DFT results

Ge3S2Se (I4/mmm, tetragonal) by PBEsol => density 5.038 g/cm³, mean distance to the nearest neighbour 2.653 Å, lattice constant a 3.830 Å, lattice constant c 16.22 Å, mean distance from the Ge site to its 6 nearest neighbours 2.707 Å
Ba2ZrTiO6 (barium zirconium titanium oxide) (P4/mmm, tetragonal), under biaxial strain of +1.5% in the (110) plane by SevenNet-0+D3(BJ) (machine-learned potential) => energy relative to the unstrained cell 6.230 meV/atom, mean in-plane stress, positive in tension 4.618 GPa
BaCaHf2O6 (barium calcium hafnium oxide) (I-42m, tetragonal) by HSE06@PBE => calculated band gap 5.90 eV
Eu2MgO3 (Immm), -2.4% biaxial strain in the (010) plane, other dimensions held by PBEsol => mean distance to the nearest neighbour 2.232 Å, shortest distance from Eu to its first shell of neighbours 2.335 Å, longest distance from Eu to its first shell of neighbours 2.480 Å
intermetallic TiTaAl6 (C2/m, monoclinic) by optB88-vdW => volume 16.0 Å³/atom
Pb5Zr3Ti2O15 (lead zirconium titanium oxide) (Cm, monoclinic), -1% axial strain in the [100] direction by PBEsol => longest distance from Pb to its first shell of neighbours 3.164 Å, mean transverse strain 0.546 %
WBa2TeO8 (I-4, tetragonal) by PBE (remark: doubtful) => hole mass (harmonic mean over directions) 3.678 m_e
LaB2 (lanthanum boride) (I4/mmm, tetragonal) by PET-OMat-S (machine-learned potential) (remark: doubtful: the cell is unstable against strain in DFT) => elastic constant C11 107.9 GPa, elastic constant C12 56.63 GPa, elastic constant C13 15.40 GPa, elastic constant C33 153.8 GPa, elastic constant C44 -39.80 GPa